{"compound": "amorphous InGaZnO4 with a low mass density of 4.75 g cm⁻³", "system": "O atom (bonded to 2 In and 1 Ga; 3.49 Å from the defect) at an O vacancy holding one H (charge -1; as H on metal; the missing O was bonded to 3 In; nearest metals In at 1.6 Å, In at 1.9 Å, In at 2.1 Å, Zn at 3.0 Å and Zn at 3.3 Å)", "method": "LAK on r²SCAN geometries", "remark": "such values missed their lab check; a learned potential made the glass; it may ionize in a larger cell; metals trap two of the electrons, and in HSE06 such forms are almost never as stable as charge +1", "C_Q (e²qQ/h) of ¹⁷O [MHz]": 2.96}